Simulation summary

## NaAg$_{4}$F$_{5}$ (I4/m, tetragonal), gap: HSE06, wavelength: 589, thickness: 500
r2SCAN+rVV10 results
computed Kane energy of the transition across the least direct gap: 0.00 eV

## wolframite-type magnesium wolframate, gap: HSE06, wavelength: 589, thickness: 500
r2SCAN+U results
computed Kane energy of the transition across the least direct gap: 1.18 eV

## BaCa2MgSi2O8 (P-3), gap: HSE06, wavelength: 193, thickness: 500
r²SCAN results
computed Kane energy of the transition across the least direct gap: 2.62 eV

## Hf15SiO32 (P1), gap: HSE06, wavelength: 589, thickness: 500
r²SCAN results
computed Kane energy of the transition across the least direct gap: 0.11 eV